Simulation summary

Compound & System & Method & Remark & Result \\
\hline
hydrogen interstitial near the interface between orthorhombic Hf$_{0.5}$Zr$_{0.5}$O$_2$(100) and amorphous Al$_2$O$_3$ & 6.4 Å into the orthorhombic Hf0.5Zr0.5O2 from interface 1, bonded to 1 O at charge +1, bonded to 1 Hf + 2 Zr at charge -1, Fermi level at the VBM of orthorhombic Hf0.5Zr0.5O2, against H2 molecules & r²SCAN & one site in one model; the H stays a proton, with its electrons on the stack's own atoms; not checked against measurements & formation energy for a defect charge of 0 2.48 eV \\
TaH3(NH3)Cp2 adsorbed on N-terminated ε-TaN(10-11) & - & optB88-vdW//rev-vdW-DF2 & the same calculation in rev-vdW-DF2 missed its lab check; an adsorbate's ring lies on the surface, and has nearly left its metal; some starts fell apart, so it may be short-lived & formation energy (reference phases: Ta(s), CH$_4$(g), NH$_3$(g), H$_2$(g)) 7.10 eV \\
Al(C2H5)(dmap) adsorbed on Al-terminated Ni2Al3(10-11) & dmap: 1-dimethylamino-2-propoxide & optB88-vdW//rev-vdW-DF2 & the same calculation in rev-vdW-DF2 missed its lab check & formation energy relative to Al(s), CH$_4$(g), H$_2$O(g), NH$_3$(g) and H$_2$(g) 2.36 eV \\
oxygen interstitial (O_i) in amorphous Ga-Zn oxide with Ga:Zn = 1:1 & relative to (1/2)O$_2$ with E$_F$ at the CB minimum, site whose relaxed q = 0 state is a peroxy group, bonds in Å: first O to Ga 1.93 and Zn 2.02, second O to Zn 1.96 and 1.96 & r²SCAN & a learned potential made the glass; not checked against measurements, and a related check on crystals missed; a single hole may be bound too weakly; one site in one model; may include the glass's own relaxation & energy of formation for charge state -1 0.00 eV \\
SiH3SiHSiH3 adsorbed on Si-terminated IrSi(011) (axes b < a < c) precovered with 5.1 F per nm² & 1.57 nm² cell & optB88-vdW//rev-vdW-DF2 & the same calculation in rev-vdW-DF2 missed its lab check on clean surfaces; a bond is so stretched that an adsorbate may be little more than its pieces; an adsorbed state may be short-lived & energy of formation from SiH$_4$(g) and H$_2$(g) -1.74 eV \\
CH$_2$OH(ads) on Rh(111) with an initial EtCp coverage of 1.9 per nm² & surface cell area 1.57 nm² & optB88-vdW//rev-vdW-DF2 & the same calculation in rev-vdW-DF2 missed its lab check on clean surfaces & formation energy (gas-phase references: CH$_4$, H$_2$O, H$_2$) 0.96 eV \\
atomic H adsorbed on Al-terminated γ-TiAl(110) precovered with 6.6 H per nm² & surface cell area 1.37 nm² & RPBE//rev-vdW-DF2 & the same calculation in rev-vdW-DF2 missed its lab check on clean surfaces; the layer has a lower arrangement that the search missed & formation energy relative to H$_2$(g) -0.13 eV; adsorption energy relative to that on the clean surface (positive = destabilized) 0.28 eV \\
interstitial C near the interface of SiO2 on 4H-SiC(1-100) & 1.0 Å into the amorphous SiO2 from interface 2, bonded to 1 C + 3 Si at charge +2, bonded to 1 C + 2 Si at charge -2, Fermi level at the VBM of 4H-SiC, against graphite & HISS & one site in one model; not checked against measurements & formation energy for a defect charge of +1 0.82 eV; formation energy for a defect charge of -1 5.64 eV \\
interstitial Ga near the interface of amorphous Al2O3 on amorphous InGa3Zn2O8 & 2.3 Å into the amorphous InGa3Zn2O8 from interface 1, bonded to 4 O at charge +3, Fermi level at the VBM of amorphous InGa3Zn2O8, against α-Ga & HSE06 & one site in one model; includes a wider rearrangement of the stack; not converged with the cell's size; an unsure charge correction; a hybrid's energy for a metal is a doubtful reference; not checked against measurements & formation energy for a defect charge of +3 -9.25 eV \\
Ga_Al centre near the interface of Al$_2$O$_3$-capped GaN(0001) & 2.2 Å into the amorphous Al2O3 from interface 1, the Ga face, (0001), of GaN against Al2O3, at a site bonded to 5 O, Fermi level at the VBM of GaN, against α-Ga and fcc Al & r²SCAN & one site in one model; includes a wider rearrangement of the stack; not checked against measurements & formation energy for a defect charge of 0 2.67 eV \\
fluorine interstitial (F_i) in amorphous In-Zn oxide with In:Zn = 2:1 & site where it relaxes to a fluoride ion in charge state -1, d(F–Zn) = 1.95, 2.47 Å, d(F–In) = 2.30 Å, E$_F$ = E$_{CBM}$, μ_F = ½E(F$_2$) & r²SCAN & a learned potential made the glass; not checked against measurements; one site in one model; includes a lasting rearrangement of the glass & energy of formation for charge state -1 -3.02 eV \\
Ir(100) with adsorbed cyclo-C(CH$_3$)CCCHCH(O) & - & optB88-vdW//rev-vdW-DF2 & the same calculation in rev-vdW-DF2 missed its lab check & formation energy (gas-phase references: CH$_4$, H$_2$O, H$_2$) 5.92 eV \\
CC(O)O on Ru(10$\bar{1}$5) with 14.8 preadsorbed O atoms per nm² & surface cell area 1.35 nm² & RPBE//rev-vdW-DF2 & the same calculation in rev-vdW-DF2 missed its lab check on clean surfaces; the layer rearranges into a higher form than its reference, and a lower one may exist; the search may have missed a lower arrangement of the layer & formation energy (gas-phase references: CH$_4$, H$_2$O, H$_2$) 6.75 eV; adsorption energy relative to that on the clean surface (positive = destabilized) 3.74 eV \\
Al(CH3)2Cp adsorbed on Al/Cu-terminated θ-CuAl2(101) & - & rev-vdW-DF2 & this method missed its lab check & formation energy (against Al(CH3)2Cp(g)) -1.23 eV; E$_{form}$ (ref. Al(s), CH$_4$(g), H$_2$(g)) 5.81 eV \\
substitutional Hf on an Ga site near the amorphous HfO$_2$/amorphous InGa$_3$Zn$_2$O$_8$ interface & 1.4 Å into the amorphous InGa3Zn2O8 from interface 1, at a site bonded to 5 O, Fermi level at the VBM of amorphous InGa3Zn2O8, against hcp Hf and α-Ga & HISS & one site in one model; includes a wider rearrangement of the stack; not converged with the cell's size; a hybrid's energy for a metal is a doubtful reference; not checked against measurements & formation energy for a defect charge of +1 -9.35 eV \\
N vacancy near the SiO$_2$/polar-Al$_{0.25}$Ga$_{0.75}$N interfaces & 0.7 Å into the Al0.25Ga0.75N from interface 2, the N face, (000-1), of Al0.25Ga0.75N against SiO2, at a site bonded to 1 Al + 2 Ga + 1 Si, Fermi level at the VBM of Al0.25Ga0.75N, against N2 molecules & HISS & one site in one model; the defect moves or rebonds away from this site; not checked against measurements & formation energy for a defect charge of +1 -0.28 eV; formation energy for a defect charge of 0 3.82 eV; formation energy for a defect charge of -1 8.24 eV \\
interstitial H atom close to the interface of amorphous HfO$_2$ with single-layer WSe$_2$ & 0.4 Å into the monolayer WSe2 from interface 2, bonded to 1 O at charge +1, bonded to 1 Hf at charge -1, Fermi level at the VBM of monolayer WSe2, against H2 molecules & HSE06+D3(BJ) & one site in one model; not checked against measurements & formation energy for a defect charge of 0 1.87 eV; formation energy for a defect charge of -1 2.61 eV \\
SiH$_2$Cl on the Ni/Si-terminated (111) surface of NiSi at an initial PF$_3$ coverage of 2.6 nm⁻² & surface cell area 1.16 nm² & optB88-vdW//rev-vdW-DF2 & the same calculation in rev-vdW-DF2 missed its lab check on clean surfaces & formation energy (gas-phase references: SiH$_4$, HCl, H$_2$) -1.84 eV; adsorption energy relative to that on the clean surface (positive = destabilized) -0.02 eV \\
CH2CN adsorbed on Al-terminated NiAl(100) & - & r²SCAN+rVV10//rev-vdW-DF2 & the same calculation in rev-vdW-DF2 missed its lab check & formation energy (gas-phase references: CH$_4$, NH$_3$, H$_2$) 1.48 eV \\
interstitial hydrogen near the interface between HfO$_2$ and Si(001) & 7.9 Å into the Si from interface 2, the lower (001) face of Si against HfO2, bonded to 2 Si at charge +1, bonded to 1 Si at charge -1, Fermi level at the VBM of Si, against H2 molecules & HISS & one site in one model; not checked against measurements & formation energy for a defect charge of +1 0.65 eV; formation energy for a defect charge of 0 1.79 eV \\
oxygen vacancy near the a-HfO$_2$/a-Al$_2$O$_3$ interface & 5.0 Å from interface 1 in a-Al$_2$O$_3$, coordinated by 3 Al, E$_F$ at the a-HfO$_2$ VBM, chemical potential referenced to O$_2$ molecules & HSE06 & one site in one model; not converged with the cell's size; not checked against measurements & formation energy for a defect charge of 0 6.72 eV \\